First-principles data

According to r2SCAN, Sn4Rh5Ca2 (Fmmm) has a CIELAB lightness L* of 77, a CIELAB a* of 2, a b* value of 7 and a chroma (C*ab) of 7.